Computed values

| compound | symmetry | functional | theoretical bandgap energy [eV] |
|---|---|---|---|
| BaLaAgTe3 | Cmcm | hybrid DFT (HSE06) | 1.61 |
| NiCu6 | R-3m | DFT (r2SCAN) | 0.00 |
| Y2Pt7Al12 | P-6 | DFT (r2SCAN) | 0.00 |
| SrAuO2 | C2/m | hybrid DFT (HSE06) | 2.86 |